Simulation summary

Crystal & Space group & System & Theory & net magnetization [μ_B/atom] \\
\hline
BaRuGeO6 & P312 & - & DFT (PBEsol) & 0.17 \\
orthorhombic CoFe3Ni2Pt2 & No. 47 & -0.75% uniaxial strain along [100] & DFT (PBEsol) & 1.48 \\
DyMoO4 & I41/amd & - & HISS & 0.67 \\
trigonal Cl2Co & No. 164 & - & r2SCAN+rVV10 & 1.00 \\
orthorhombic FeMnPdPt & No. 44 & on the lattice of MnFePtNi & DFT-LDA & 0.00 \\
tetragonal BrCo2Na5S4 & No. 107 & - & DFT (PBEsol) & 0.00 \\
monoclinic Fe3In4 & No. 12 & at 8 GPa & r2SCAN meta-GGA & 0.00 \\
monoclinic Fe2PdTe4 & No. 12 & - & DFT (PBEsol) & 0.32 \\